Calculations on the (110) Mn1 Pd4 Ti3 surface (P4/mmm) (film 8.7 angstroms in thickness) with GGA-PBEsol yield a mean distance to the nearest neighbour of 2.516 Å, a distance between the film's outermost nuclei of 6.765 Å and a shortest distance between two atoms of 2.381 Å.
Calculations on the (100) Cl3 Rb1 Sn1 surface (P2₁/m) (film 11.0 angstroms in thickness) with HSE yield a mean distance to the nearest neighbour of 2.660 Å, a distance between the film's outermost nuclei of 9.543 Å and a shortest distance between two atoms of 2.473 Å.